Compound  System  Theory  Remark  Result
reaction Ru(CH2CHCHCH2)(PhEt)* → Ru(CH2CHCHCH)(PhEt)* + H* on Ru(0001)  PhEt: ethylbenzene  harmonic transition-state theory on RPBE//rev-vdW-DF2  -  300 °C reverse rate constant per site at unit coverages, log10(k/s⁻¹) 1.2; base-10 logarithm of the reactive sticking coefficient at 300 °C -2.5
the reaction CO2* → CO* + O* on Mo(321) precovered with 9.0 CO per nm²  1.11 nm² cell  harmonic transition-state theory on RPBE//rev-vdW-DF2  the surface itself rearranges; the layer rearranges into a lower form than its reference; the layer rearranges into a higher form than its reference, and a lower one may exist; the layer has a lower arrangement that the search missed; the barrier may be far too high, as the path may not begin at the reactant's lowest pose; the search may have missed a lower arrangement of the layer  300 °C reverse rate constant per site at unit coverages, log10(k/s⁻¹) 8.7
surface step Si3H8* → SiH3SiH2* + SiH3* on Si-terminated tetragonal MoSi2(112) with a preadsorbed Br coverage of 6.5 nm⁻²  surface cell area 1.24 nm²  harmonic transition-state theory on rev-vdW-DF2  this method missed its lab check on clean surfaces' barriers; the surface itself rearranges; the layer rearranges into a higher form than its reference, and a lower one may exist; the layer has a lower arrangement that the search missed; the barrier may be too high, as the path starts above the reactants' lowest state  300 °C reverse rate constant per site at unit coverages, log10(k/s⁻¹) -2.4